Calculated properties

## P63/m Si3N4(10-10) on Fm-3m MgO(100)
r²SCAN+rVV10 with HSE06 band edges results
valence band offset Ev(film) − Ev(substrate): 1.80 eV
conduction band offset Ec(film) − Ec(substrate): 0.897 eV

## P2_1/m Nb2Se3(10-1) deposited on I23 Bi12GeO20(100)
r²SCAN+rVV10 results
shortest nearest-neighbour distance across the interface: 2.09 angstrom
potential step due to the interface dipole: 0.734 eV

## I4/mmm indium(101) deposited on P6_3mc molybdenum mononitride (11-20)
r²SCAN+rVV10 results
work of separation (WoS): 2.04 J/m2
shortest nearest-neighbour distance across the interface: 2.27 angstrom
Φ(film) − Φ(substrate): -0.160 eV

## lead(II) oxide/MgAl2Se4 heterobilayer
HSE06 with r²SCAN's spin-orbit shift results
calculated band gap Eg of the bottom layer: 2.10 eV
calculated band gap Eg of the top layer: 3.56 eV

## I-42d AgInTe2(110) on F-43m CdTe(110)
r²SCAN+rVV10 with HSE06 band edges results
valence band offset Ev(film) − Ev(substrate): 0.271 eV
conduction band offset Ec(film) − Ec(substrate): -0.224 eV

## P-3m1 Co2AlSi2(0001) deposited on Fm-3m copper(111), coincidence cell 2
r²SCAN+rVV10 results
work of separation (WoS): 3.01 J/m2
shortest nearest-neighbour distance across the interface: 2.17 angstrom
Φ(film) − Φ(substrate): 0.0708 eV

## Fm-3m cobalt disilicide (110) deposited on I-42d CaGeN2(110)
r²SCAN+rVV10 results
remark: this method failed a lab check: work of separation
work of separation (WoS): 2.21 J/m2

## La2HgO4 [No. 62]
r2SCAN results
r2SCAN electronic dielectric constant: 4.23

## CuPd(110) bonded to rhombohedral perovskite-structured lanthanum aluminate (11−20)
r²SCAN+rVV10 with HSE06 band edges results
n-type SBH: 1.93 eV

## zinc selenide (110)–lead interface
r²SCAN with HSE06 band edges results
remark: this method failed a lab check: a barrier's change between two contacts on one III–V crystal; this method failed a lab check: a barrier's change between two nitrides or other such compounds on Si or Ge
n-type SBH: 0.902 eV
p-type SBH: 1.39 eV
lab value: Pb on ZnSe: Schottky barrier for electrons 1.16 eV (300 K, n-type)

## P6_3/mmc beryllium(0001) deposited on P-4m2 Si3Ge(112) [diamond structure (110)]
r²SCAN+rVV10 results
remark: this method failed a lab check: work of separation
work of separation (WoS): 2.16 J/m2

## Pm-3m barium zirconate (110) deposited on Pm-3m barium stannate (110), coincidence cell 2
r²SCAN+rVV10 results
work of separation (WoS): 3.41 J/m2
shortest nearest-neighbour distance across the interface: 2.05 angstrom
potential step due to the interface dipole: -0.254 eV